Simulation summary

Task: estimate the r²SCAN+U result for Cr2MnO8Ru (Cmmm, no. 65).
Answer: Cr quadrupolar coupling magnitude 15.5 MHz, highest NQR transition frequency for Cr 8.85 MHz, electric field gradient Vzz at Ru -11.9 ×10²¹ V/m², EFG asymmetry (Ru) 0.27, Ru quadrupolar coupling magnitude 132 MHz and highest NQR transition frequency for Ru 39.2 MHz

Task: estimate the r²SCAN+rVV10 result for VW2Te2Se4 (P3m1).
Answer: formation enthalpy -0.5 eV/atom

Task: estimate the r²SCAN result for Na2BiInO4 (P2/m).
Answer: electric field gradient Vzz at Bi 7.79 ×10²¹ V/m², EFG asymmetry (Bi) 0.35, Bi quadrupolar coupling magnitude 79.5 MHz, highest NQR transition frequency for Bi 13.1 MHz, electric field gradient Vzz at In 5.19 ×10²¹ V/m² and EFG asymmetry (In) 0.16

Task: estimate the r²SCAN result for ordered Ba0.5Sr0.5In2 (Imm2, no. 44).
Answer: density of electronic states at εF 0.20 per eV per atom